| Formula | Theory | Ideal work of separation (W_sep) [J/m²] | Shortest film–substrate distance [Å] | Contact potential difference V_CPD [eV] |
|---|---|---|---|---|
| Al(111)/Nb3Te(110) stack, fit 2 | r2SCAN+rVV10 | 4.43 | 2.65 | 0.540 |